{"compound": "Zn3S2Se", "space_group": "Cc", "system": "-0.8% uniaxial strain along [100]", "method": "HSE06@PBE", "theoretical band gap [eV]": 3.21}